{"compound": "Ca4HfAs4", "space_group": "C2/m", "method": "r2SCAN", "volume per atom [Å³ per atom]": 26.0}
{"compound": "LaYFe2Rh2GeSi3", "space_group": "P4mm", "method": "isotropic Eliashberg theory in PBEsol", "superconducting transition temperature from isotropic Eliashberg theory [K]": 0.0}
{"compound": "(110) SrLaAlTiO6 surface", "space_group": "F-43m", "method": "r2SCAN", "remark": "may be polar", "surface formation energy [J m⁻²]": 4.16}
{"compound": "Cu4Ti3S6", "space_group": "P21/m", "system": "(10-1) surface", "method": "r2SCAN", "surface formation energy [J m⁻²]": 0.49}
{"compound": "Co8Ge", "space_group": "R-3", "method": "r2SCAN", "maximum magnetic moment on an individual atom [Bohr magnetons]": 1.97, "spontaneous magnetization [T]": 1.71, "magnitude of the spin polarisation of the Fermi-level density of states [%]": 67, "lowest energy among non-FM spin configurations, referenced to FM [meV per magnetic atom]": 220}
{"compound": "LuCo", "space_group": "I41/amd", "method": "r2SCAN", "enthalpy of formation [eV/atom]": -0.14}
{"compound": "(011) Li2Mn2GeO5 surface", "space_group": "Imm2", "method": "r2SCAN", "remark": "may be polar", "surface formation energy [J m⁻²]": 0.73}
{"compound": "Mn2IrO6", "space_group": "P42/mnm", "method": "r²SCAN+U", "maximum magnetic moment on an individual atom [Bohr magnetons]": 2.94, "spontaneous magnetization [T]": 0.65, "magnitude of the spin polarisation of the Fermi-level density of states [%]": 100, "lowest energy among non-FM spin configurations, referenced to FM [meV per magnetic atom]": 31}